Computed values

[GGA-PBEsol] interstitial B at the Σ3 (112)[1-10] symmetric tilt grain boundary in L12 Al3Sc, 0.61 solute atoms/nm² (remark: not checked against measurements): E_seg at the most stable site vs. the same site type in bulk Al₃Sc (negative if bound) = -1.16 eV